Br3 Cl3 Cs2 Te1 [Cm]
functional: DFT-HSE06
calculated minimum direct band gap: 3.285 eV
hole effective mass (harmonic mean over directions): 1.638 m_e
Hill shear modulus: 4.60 GPa
modulus of elasticity (Hill average): 11.64 GPa
ν_VRH: 0.264
longitudinal wave speed c_L in a polycrystal: 1.978 km s⁻¹

Cd1 Mg4 Te5 [R3m]
functional: DFT-HSE06
calculated bandgap energy: 2.56 eV

In1 N2 Sc1 [P-3m1]
functional: AK13
hole effective mass (harmonic mean over directions): 0.486 m_e

Co3 Fe2 Ge1 [P-3m1], -3% uniaxial strain along [0001]
functional: DFT-HSE06
net spin moment: 1.83 Bohr magnetons per atom

O8 Pb3 Ta2 [R-3m]
functional: DFT (LDA)
remark: doubtful: it includes the strain energy of another functional's geometry
heat of formation: -2.20 eV per atom

BaRhO6I [P312]
functional: DFT-PBEsol
calculated minimum direct band gap: 1.541 eV

Ba3 La1 O4 [C2/m]
functional: DFT-PBEsol
lowest optical phonon frequency at Γ (imaginary shown as negative): 76.59 cm^-1

Al5 As2 P1 Sb2 [R3m]
functional: DFT-r2SCAN
electron effective mass: 0.35 m_e

monoclinic Cu2GeS3, +0.75% biaxial strain in the (001) plane
functional: DFT-PBEsol
energy difference ΔE with respect to the unstrained lattice: 1.068 meV/atom
direction-averaged in-plane stress σ_ip (positive for tension): 1.261 GPa

In1 Mg2 Nb1 O6 [R3], on the lattice of Mg2LaNbO6
functional: HISS
calculated minimum direct band gap: 5.864 eV

S1 Se1 Te2 Ti2 [Imm2]
functional: DFT-PBEsol
lowest optical phonon frequency at Γ (imaginary shown as negative): 62.00 cm^-1

RbKAgRhH6 [P3m1]
functional: PET-OMAD-S (machine-learned potential)
heat of formation: -0.27 eV per atom

Al7As4Sb3 [R3m]
functional: GAM
hole effective mass (harmonic mean over directions): 0.220 m_e

Hf1 O4 Zr1 [P-42_1m], on the lattice of HfTiO4
functional: WC
calculated bandgap energy: 3.97 eV

Cl6 Mn1 Rb1 Sc1 [P312]
functional: MACE-MPA-0 (machine-learned potential)
C44: 0.84 GPa
ν_VRH: 0.431
longitudinal wave speed c_L in a polycrystal: 3.130 km s⁻¹
transverse elastic wave velocity in the polycrystal: 1.089 km s⁻¹
θ_D^el: 113.2 K

InGa2AlP4 [P-4m2]
functional: r2SCAN+D3(BJ)
calculated minimum direct band gap: 1.734 eV

Be2 Cd1 S4 Zn1 [Pm]
functional: DFT-PBEsol
remark: without LO-TO splitting
maximum zone-center phonon frequency (no LO-TO splitting): 580 cm^-1

Sb1 Y1 Zr1 [P4/nmm]
functional: DFT-r2SCAN
remark: without LO-TO splitting
maximum zone-center phonon frequency (no LO-TO splitting): 234 cm^-1

Ni1 Sc2 Zn1 [Fm-3m]
functional: r2SCAN+rVV10
average volume per atom: 16.8 Å³ per atom

Ag1 Au1 In2 Zr8 [C2/m], +1% biaxial strain in the (001) plane
functional: PET-MAD-S 1.6 (machine-learned potential)
remark: doubtful: it relaxed to a cell whose proportions differ from the given one's by over 8%; without LO-TO splitting
maximum zone-center phonon frequency (no LO-TO splitting): 200 cm^-1

Au1 Ga1 Sr1 Zn1 [R3m]
functional: DFT-r2SCAN
lowest optical phonon frequency at Γ (imaginary shown as negative): 50.53 cm^-1

Al5 Ni1 Y1 [P4/mmm]
functional: DFT-r2SCAN
a: 4.201 Å
c: 6.806 Å
mass per unit volume: 3.905 g/cm^3
mean nearest-neighbour distance: 2.615 Å

Cd2 Hg1 Mg1 S4 [I-42m], +1% biaxial strain in the (001) plane
functional: DFT-PBEsol
remark: doubtful
static k value: 10.8

Ta3Al2Si4 [C2], on the lattice of Mo3Al2Si4
functional: DFT-PBEsol
calculated bandgap energy: 0.00 eV

C1 Hf3 N3 Ti1 [Pmmm]
functional: PET-OMAD-S (machine-learned potential)
remark: without LO-TO splitting
maximum zone-center phonon frequency (no LO-TO splitting): 651 cm^-1

Ga1 Ir2 Mg1 [P4/mmm], -1.5% biaxial strain in the (100) plane
functional: DFT-r2SCAN
average volume per atom: 13.8 Å³ per atom

C1 Cl1 O2 Si1 [C2/m]
functional: DFT-r2SCAN
mass per unit volume: 1.756 g/cm^3
mean nearest-neighbour distance: 1.562 Å
a: 6.113 Å
lattice constant b: 7.021 Å
c: 9.585 Å
conventional-cell β: 98.58 deg

Bi1 Sc3 Se6 [Pm]
functional: r2SCAN+D3(BJ)
remark: without LO-TO splitting
maximum zone-center phonon frequency (no LO-TO splitting): 289 cm^-1

Pb1 Se1 [P2_1/m], at 1.5 GPa
functional: DFT-HSE06
calculated bandgap energy: 0.72 eV
experimental value: Pb1 Se1 (Fm-3m) at ambient pressure: band gap = 0.28 eV (300 K)

Ba2NF [R-3m], at 6 GPa
functional: PET-OMAD-S (machine-learned potential)
average volume per atom: 20.3 Å³ per atom

Mo2Ru [Fd-3m]
functional: HSE12s
average volume per atom: 15.0 Å³ per atom

C1 Ge7 [Amm2]
functional: DFT (LDA)
heat of formation: 0.34 eV per atom